Simulation summary

Task: estimate the r²SCAN result for (Al, Ta) co-doped monoclinic ZrO₂ (P21/c) with 12.5% Al and 12.5% Ta on the cation sites (stress-free, one quasi-random Zr24Al4Ta4O64 cell).
Answer: average low-frequency dielectric constant at constant strain 21.0, minimum principal value of the static relative permittivity tensor at fixed strain 17.7, intermediate principal value of the clamped static dielectric tensor 21.6 and largest principal static ε_r at constant strain 23.9

Q: What does r²SCAN+rVV10 with PBEsol's Born charges and ε∞ give for perovskite-type KTaO₃ ((001) film at 0% biaxial strain, space group Pm-3m, pseudocubic axes a ≤ b, single domain at 0 K and fixed strain) (remark: this method missed its lab check; the soft mode is very sensitive to the pseudopotentials)?
A: The Tr(ε_static)/3 is 223, the zero-frequency dielectric constant for E ⊥ film plane is 218, the static κ along the a axis is 225, the static ε_r along b is 225 and the c-axis static dielectric constant is 218.

Q: What does LDA give for aluminum-doped HfO₂, monoclinic P21/c polymorph, 12.5% cation-site substitution, 3.12% of O sites vacant as compensation (clamped to the polar phase's (111) plane at -2% biaxial strain, in its own lowest orientation, one quasi-random Hf28Al4O62 cell) (remark: not checked against measurements)?
A: The average low-frequency dielectric constant at constant strain is 18.4, the out-of-plane static dielectric constant at constant strain, long axis about 55° and twofold axis about 55° off the film normal, the normal lying in its acute angle is 18.1, the mean optical dielectric constant is 4.77, the minimum principal value of the static relative permittivity tensor at fixed strain is 14.2, the intermediate principal value of the clamped static dielectric tensor is 18.7 and the largest principal static ε_r at constant strain is 22.5.

Q: What does PBEsol give for TiO₂:Sc,P (rutile, 1 Sc_Ti + 1 P_Ti in 8 f.u.) (lowest arrangement found, stress-free, space group Cm, the ideal rutile cell's axes a ≤ b, single domain at 0 K and fixed strain) (remark: the same calculation in r2SCAN+rVV10 missed its lab check; a very soft mode makes the permittivity uncertain along one axis; the cell is polar, so this may be a frozen ferroelectric's response; undoped rutile TiO2 comes out much too soft)?
A: The Tr(ε_static)/3 is 136, the static κ along the a axis is 161, the static ε_r along b is 161 and the c-axis static dielectric constant is 84.8.

Task: estimate the r²SCAN+rVV10 result for polar orthorhombic HfO₂ (space group 29) with cation-site Ba at 3.12% and compensating O vacancies on 1.56% of the O sublattice ((001) film at +2% biaxial strain, one quasi-random Hf31BaO63 cell) (remark: not checked against measurements).
Answer: average low-frequency dielectric constant at constant strain 23.9, low-frequency dielectric constant along the growth direction at constant strain 24.6, mean optical dielectric constant 4.69, static k value along the long a-axis at fixed strain 20.8, static dielectric tensor component ε_22 at constant strain 26.3 and ε_33^S (static, polar axis c) 24.6

Task: estimate the r²SCAN+rVV10 result for tetragonal (P42/nmc) Hf0.5Zr0.5O2 with Ge on 6.25% of the cation sites (clamped to the polar phase's (111) plane at -1% biaxial strain, in its own lowest orientation, one quasi-random Hf15Zr15Ge2O64 cell) (remark: this method missed its lab check; the tetragonal cell is distorted, and is tetragonal only on average).
Answer: average low-frequency dielectric constant at constant strain 33.8, out-of-plane static permittivity at fixed strain, fourfold axis about 55° from the film normal 33.3, minimum principal value of the static relative permittivity tensor at fixed strain 19.0, intermediate principal value of the clamped static dielectric tensor 33.5 and largest principal static ε_r at constant strain 49.0

Task: estimate the r²SCAN result for tetragonal HfO₂ (P42/nmc) with Si on 12.5% of cation sites in a layer-by-layer filling of adjacent cation planes normal to the polar phase's b axis (stress-free, Hf28Si4O64 cell) (remark: the same calculation in r2SCAN+rVV10 missed its lab check).
Answer: average low-frequency dielectric constant at constant strain 34.8, minimum principal value of the static relative permittivity tensor at fixed strain 22.5, intermediate principal value of the clamped static dielectric tensor 38.9 and largest principal static ε_r at constant strain 43.1

Q: What does r²SCAN+rVV10 with PBEsol's Born charges and ε∞ give for a periodic (001) heterostructure of alternating B1-phase MgO and BeO layers (4 and 2 cation planes in turn, stress-free, space group Pmn21, pseudocubic axes a ≤ b, single domain at 0 K and fixed strain) (remark: not checked against measurements; the rock-salt cell is probably only metastable; r2SCAN+rVV10 misses the rise in permittivity seen in real (Be,Mg)O films)?
A: The Tr(ε_static)/3 is 10.9, the out-of-plane static dielectric constant is 12.0, the static κ along the a axis is 10.4, the static ε_r along b is 10.4 and the c-axis static dielectric constant is 12.0.

Q: What does r²SCAN give for Hf₀.₅Zr₀.₅O₂ (T phase, P42/nmc symmetry) (clamped to the polar phase's (001) plane at -2% biaxial strain, in its own lowest orientation, one quasi-random Hf16Zr16O64 cell) (remark: the same calculation in r2SCAN+rVV10 missed its lab check; functionals disagree widely)?
A: The average low-frequency dielectric constant at constant strain is 73.5, the static dielectric constant ε_33 along the film normal (fixed strain, 4-fold axis along the normal) is 17.2, the minimum principal value of the static relative permittivity tensor at fixed strain is 17.2, the intermediate principal value of the clamped static dielectric tensor is 82.7 and the largest principal static ε_r at constant strain is 120.6.

Q: What does LDA give for tantalum and nitrogen co-doped monoclinic ZrO₂ (P21/c) with cation-site and anion-site dopant fractions of 3.12% and 1.56% respectively (stress-free, one quasi-random Zr31TaO63N cell)?
A: The average low-frequency dielectric constant at constant strain is 19.8, the minimum principal value of the static relative permittivity tensor at fixed strain is 16.0, the intermediate principal value of the clamped static dielectric tensor is 20.8 and the largest principal static ε_r at constant strain is 22.5.

Task: estimate the r²SCAN result for polar orthorhombic Hf₀.₅Zr₀.₅O₂ (space group 29) with cation-site Sr at 3.12% and compensating O vacancies on 1.56% of the O sublattice ((001) film at 0% biaxial strain, one quasi-random Zr16Hf15SrO63 cell) (remark: not checked against measurements).
Answer: average low-frequency dielectric constant at constant strain 23.9, low-frequency dielectric constant along the growth direction at constant strain 25.5, mean optical dielectric constant 4.82, static k value along the long a-axis at fixed strain 20.8, static dielectric tensor component ε_22 at constant strain 25.3 and ε_33^S (static, polar axis c) 25.5

Q: What does LDA give for perovskite (BaTiO₃)_8 containing 3 substitutional Hf at Ti positions (one quasi-random cell, stress-free, space group Cm, pseudocubic axes a ≤ b ≤ c, single domain at 0 K and fixed strain) (remark: the same calculation in r2SCAN+rVV10 missed its lab check; the cell is polar, so this may be a frozen ferroelectric's response)?
A: The Tr(ε_static)/3 is 47.7, the static κ along the a axis is 52.9, the static ε_r along b is 45.2 and the c-axis static dielectric constant is 45.2.

Q: What does LDA give for anatase TiO₂:Sc,V (1 Sc and 1 V at Ti sites, 8-formula-unit cell) (lowest arrangement found, stress-free, space group P-42m, the ideal anatase cell's axes a ≤ b, single domain at 0 K and fixed strain) (remark: the same calculation in r2SCAN+rVV10 missed its lab check)?
A: The Tr(ε_static)/3 is 43.9, the static κ along the a axis is 51.0, the static ε_r along b is 51.0 and the c-axis static dielectric constant is 29.8.

Task: estimate the r²SCAN+rVV10 result for t-ZrO₂:Ba (P42/nmc) with 3.12% Ba on the cation sublattice and 1.56% charge-compensating V_O on the O sublattice (clamped to the polar phase's (111) plane at +2% biaxial strain, in its own lowest orientation, one quasi-random Zr31BaO63 cell) (remark: this method missed its lab check; the tetragonal cell is distorted, and is tetragonal only on average).
Answer: average low-frequency dielectric constant at constant strain 37.2, out-of-plane static permittivity at fixed strain, fourfold axis about 55° from the film normal 28.8, minimum principal value of the static relative permittivity tensor at fixed strain 23.3, intermediate principal value of the clamped static dielectric tensor 32.1 and largest principal static ε_r at constant strain 56.3

Task: estimate the PBEsol result for rutile TiO2 with 1 Mg for Ti and 2 interstitial H in 8 formula units (lowest arrangement found, stress-free, space group Cm, the ideal rutile cell's axes a ≤ b, single domain at 0 K and fixed strain) (remark: the same calculation in r2SCAN+rVV10 missed its lab check; undoped rutile TiO2 comes out much too soft).
Answer: Tr(ε_static)/3 62.1, static κ along the a axis 41.6, static ε_r along b 42.2 and c-axis static dielectric constant 102

Task: estimate the LDA result for Ce-doped t-ZrO₂ (P42/nmc, 6.25% Ce on cation sites) (clamped to the polar phase's (001) plane at -2% biaxial strain, in its own lowest orientation, one quasi-random Zr30Ce2O64 cell) (remark: the same calculation in r2SCAN+rVV10 missed its lab check).
Answer: average low-frequency dielectric constant at constant strain 34.4, out-of-plane static dielectric constant (constant strain, c axis in plane) 41.3, minimum principal value of the static relative permittivity tensor at fixed strain 22.0, intermediate principal value of the clamped static dielectric tensor 39.8 and largest principal static ε_r at constant strain 41.3

Task: estimate the PBEsol result for La-doped monoclinic Hf₀.₅Zr₀.₅O₂ (P21/c) with 6.25% of cation sites doped, charge-compensating O vacancies on 1.56% of O sites and uncompensated O vacancies on a further 1.56% (stress-free, one quasi-random Hf15Zr15La2O62 cell) (remark: not checked against measurements; the gap is narrow, which makes responses unsure).
Answer: average low-frequency dielectric constant at constant strain 22.3, mean optical dielectric constant 6.44, minimum principal value of the static relative permittivity tensor at fixed strain 17.6, intermediate principal value of the clamped static dielectric tensor 22.4 and largest principal static ε_r at constant strain 26.9

Q: What does r²SCAN+rVV10 with PBEsol's Born charges and ε∞ give for rutile-type TiO₂ with 2 substitutional Bi on the Ti sublattice and 1 vacancy on the O sublattice per 8-formula-unit cell (lowest arrangement found, stress-free, space group Cm, the ideal rutile cell's axes a ≤ b, single domain at 0 K and fixed strain) (remark: this method missed its lab check; the cell is polar, so this may be a frozen ferroelectric's response; undoped rutile TiO2 comes out much too soft)?
A: The Tr(ε_static)/3 is 34.7, the static κ along the a axis is 32.1, the static ε_r along b is 32.1 and the c-axis static dielectric constant is 39.9.

Q: What does r²SCAN+rVV10 give for polar orthorhombic HfO₂ (space group 29) with cation-site Sc at 12.5% and compensating O vacancies on 3.12% of the O sublattice (stress-free, one quasi-random Hf28Sc4O62 cell)?
A: The average low-frequency dielectric constant at constant strain is 21.2, the static k value along the long a-axis at fixed strain is 19.0, the static dielectric tensor component ε_22 at constant strain is 21.3 and the ε_33^S (static, polar axis c) is 23.2.

Q: What does r²SCAN+rVV10 give for Ce-doped t-Hf₀.₅Zr₀.₅O₂ (P42/nmc, 6.25% Ce on cation sites) (clamped to the polar phase's (001) plane at 0% biaxial strain, in its own lowest orientation, one quasi-random Hf15Zr15Ce2O64 cell) (remark: this method missed its lab check)?
A: The average low-frequency dielectric constant at constant strain is 66.3, the out-of-plane static dielectric constant (constant strain, c axis in plane) is 90.6, the minimum principal value of the static relative permittivity tensor at fixed strain is 18.8, the intermediate principal value of the clamped static dielectric tensor is 82.8 and the largest principal static ε_r at constant strain is 97.5.

Task: estimate the PBEsol result for lanthanum and fluorine co-doped monoclinic ZrO₂ (P21/c) with cation-site and anion-site dopant fractions of 6.25% and 3.12% respectively (stress-free, one quasi-random Zr30La2O62F2 cell).
Answer: average low-frequency dielectric constant at constant strain 21.0, minimum principal value of the static relative permittivity tensor at fixed strain 17.6, intermediate principal value of the clamped static dielectric tensor 21.7 and largest principal static ε_r at constant strain 23.8

Q: What does LDA give for Hf₀.₅Zr₀.₅O₂ with the monoclinic P21/c structure and 6.25% cationic substitution by Ti (clamped to the polar phase's (111) plane at -2% biaxial strain, in its own lowest orientation, one quasi-random Hf15Zr15Ti2O64 cell) (remark: not checked against measurements; the monoclinic phase is strongly distorted)?
A: The average low-frequency dielectric constant at constant strain is 23.7, the out-of-plane static dielectric constant at constant strain, long axis about 55° and twofold axis about 55° off the film normal, the normal lying in its acute angle is 22.1, the mean optical dielectric constant is 5.25, the minimum principal value of the static relative permittivity tensor at fixed strain is 16.7, the intermediate principal value of the clamped static dielectric tensor is 22.1 and the largest principal static ε_r at constant strain is 32.2.

Q: What does LDA give for In/Ta co-substituted Pca2₁ ZrO₂ (In on 6.25% of cation sites, Ta on 6.25% of cation sites) (stress-free, one quasi-random Zr28In2Ta2O64 cell)?
A: The average low-frequency dielectric constant at constant strain is 24.5, the static k value along the long a-axis at fixed strain is 21.3, the static dielectric tensor component ε_22 at constant strain is 26.8 and the ε_33^S (static, polar axis c) is 25.5.

Q: What does r²SCAN+rVV10 give for t-ZrO₂:Al (P42/nmc) with 6.25% Al on the cation sublattice and 1.56% charge-compensating V_O on the O sublattice (stress-free, one quasi-random Zr30Al2O63 cell) (remark: this method missed its lab check)?
A: The average low-frequency dielectric constant at constant strain is 41.5, the minimum principal value of the static relative permittivity tensor at fixed strain is 19.2, the intermediate principal value of the clamped static dielectric tensor is 44.3 and the largest principal static ε_r at constant strain is 61.0.

Q: What does PBEsol give for t-Hf₀.₅Zr₀.₅O₂:Ca (P42/nmc) with 6.25% Ca on the cation sublattice and 3.12% charge-compensating V_O on the O sublattice (clamped to the polar phase's (111) plane at -2% biaxial strain, in its own lowest orientation, one quasi-random Hf15Zr15Ca2O62 cell) (remark: the same calculation in r2SCAN+rVV10 missed its lab check; the tetragonal cell is distorted, and is tetragonal only on average)?
A: The average low-frequency dielectric constant at constant strain is 24.8, the out-of-plane static permittivity at fixed strain, fourfold axis about 55° from the film normal is 27.4, the minimum principal value of the static relative permittivity tensor at fixed strain is 22.7, the intermediate principal value of the clamped static dielectric tensor is 24.0 and the largest principal static ε_r at constant strain is 27.7.

Task: estimate the r²SCAN result for tetragonal (P42/nmc) ZrO₂ co-doped with 6.25 at.% Lu and 6.25 at.% Nb (cation basis) (stress-free, one quasi-random Zr28Lu2Nb2O64 cell) (remark: the same calculation in r2SCAN+rVV10 missed its lab check).
Answer: average low-frequency dielectric constant at constant strain 50.8, minimum principal value of the static relative permittivity tensor at fixed strain 19.3, intermediate principal value of the clamped static dielectric tensor 63.9 and largest principal static ε_r at constant strain 69.0

Q: What does r²SCAN+rVV10 give for P42/nmc ZrO₂ containing 3.12 cation% La, 3.12 cation% Al and compensating vacancies on 1.56% of O sites (stress-free, one quasi-random Zr30LaAlO63 cell) (remark: this method missed its lab check)?
A: The average low-frequency dielectric constant at constant strain is 43.5, the minimum principal value of the static relative permittivity tensor at fixed strain is 21.3, the intermediate principal value of the clamped static dielectric tensor is 48.7 and the largest principal static ε_r at constant strain is 60.5.

Task: estimate the r²SCAN result for polar orthorhombic (Pca21) ZrO2 with Sc on 6.25% of the cation sites and compensating vacancies on 1.56% of the O sites ((111) film at -2% biaxial strain, one quasi-random Zr30Sc2O63 cell) (remark: not checked against measurements).
Answer: average low-frequency dielectric constant at constant strain 24.3, low-frequency dielectric constant along the growth direction at constant strain 25.0, mean optical dielectric constant 4.99, static k value along the long a-axis at fixed strain 20.6, static dielectric tensor component ε_22 at constant strain 25.1 and ε_33^S (static, polar axis c) 27.4

Q: What does LDA give for aluminum-doped Hf₀.₅Zr₀.₅O₂, monoclinic P21/c polymorph, 6.25% cation-site substitution, 1.56% of O sites vacant as compensation (clamped to the polar phase's (001) plane at -2% biaxial strain, in its own lowest orientation, one quasi-random Hf15Zr15Al2O63 cell) (remark: not checked against measurements)?
A: The average low-frequency dielectric constant at constant strain is 18.0, the zero-frequency out-of-plane permittivity, strain-clamped, with the long axis along the film normal and an in-plane twofold axis is 15.6, the mean optical dielectric constant is 5.07, the minimum principal value of the static relative permittivity tensor at fixed strain is 14.9, the intermediate principal value of the clamped static dielectric tensor is 18.8 and the largest principal static ε_r at constant strain is 20.4.

Q: What does r²SCAN give for t-Hf₀.₅Zr₀.₅O₂:Ni (P42/nmc) with 9.38% Ni on the cation sublattice and 4.69% charge-compensating V_O on the O sublattice (stress-free, one quasi-random Zr15Hf14Ni3O61 cell) (remark: the same calculation in r2SCAN+rVV10 missed its lab check; the tetragonal cell is distorted, and is tetragonal only on average; the atoms moved further after the cell was relaxed, which leaves some stress)?
A: The average low-frequency dielectric constant at constant strain is 27.1, the minimum principal value of the static relative permittivity tensor at fixed strain is 20.4, the intermediate principal value of the clamped static dielectric tensor is 30.0 and the largest principal static ε_r at constant strain is 31.1.

Task: estimate the PBEsol result for Ga/Ta co-substituted Pca2₁ ZrO₂ (Ga on 12.5% of cation sites, Ta on 12.5% of cation sites) (stress-free, one quasi-random Zr24Ga4Ta4O64 cell) (remark: linear only in small fields).
Answer: average low-frequency dielectric constant at constant strain 30.2, static k value along the long a-axis at fixed strain 21.8, static dielectric tensor component ε_22 at constant strain 32.9 and ε_33^S (static, polar axis c) 36.0

Q: What does PBEsol give for t-ZrO₂:Yb (P42/nmc) with 12.5% Yb on the cation sublattice and 3.12% charge-compensating V_O on the O sublattice (stress-free, one quasi-random Zr28Yb4O62 cell) (remark: the same calculation in r2SCAN+rVV10 missed its lab check)?
A: The average low-frequency dielectric constant at constant strain is 35.8, the minimum principal value of the static relative permittivity tensor at fixed strain is 26.7, the intermediate principal value of the clamped static dielectric tensor is 39.2 and the largest principal static ε_r at constant strain is 41.5.